Formula	Symmetry	Functional	Remark	Bulk modulus [GPa]	experiment
rhombohedral Rb4BeP2	#166	PET-MAD-S 1.6 (machine-learned potential)	-	17	-
hexagonal Nb4AlGeC2	#187	HSE	-	201	-
tetragonal ordered Cd0.6Zn0.4Te	#119	GGA-PBEsol	-	45	-
Ge3Si4C3	Cm	PET-MAD-S 1.6 (machine-learned potential)	-	133	-
orthorhombic LaCoIr	#74	GGA-PBEsol	-	163	-
LuO2	C2/m	GGA-PBEsol	-	171	-
tetragonal RhCu2In	#119	MACE-MPA-0 (machine-learned potential)	-	127	-
AgAuAl2O4	C2/m	SevenNet-l3i5 (machine-learned potential)	-	162	-
orthorhombic Zn2GaNO2	#36	GGA-PBEsol	-	154	-
monoclinic NiAuZn3	#11	GGA-PBEsol	-	140	-
monoclinic Pt7Sn3	#12	PET-OMat-S (machine-learned potential)	-	159	-
Sc4Ru3Co	I4/mmm	GGA-PBEsol	-	150	-
LaPt3Sb	I4mm	PET-OMat-S (machine-learned potential)	-	122	-
rhombohedral W2PtAl3	#166	MACE-MPA-0 (machine-learned potential)	-	275	-
SnO2	C2/m	r²SCAN	-	144	SnO2 (rutile, P42/mnm): bulk modulus = 203 GPa
tetragonal AgInSiSe4	#82	GGA-PBEsol	-	35	-
monoclinic Li3AcAs2	#12	GGA-PBEsol	-	51	-
K3Sb2	C2/c	PET-OMAD-S (machine-learned potential)	-	15	-
rhombohedral BaSr2Cu3As3	#155	r²SCAN	-	61	-
rhombohedral Y2Co3Rh	#166	r²SCAN	not the ground state; doubtful	122	-
monoclinic CaMo2O6	#12	PET-OMat-S (machine-learned potential)	doubtful: it relaxed to a cell whose proportions differ from the given one's by over 8%	52	-
orthorhombic ScSbO4	#65	HSE	-	194	-
monoclinic In3Ga3S2Te4	#8	PET-MAD-S 1.6+D3(BJ) (machine-learned potential)	-	22	-
cubic MgPtNiAl	#216	SevenNet-0 (machine-learned potential)	-	140	-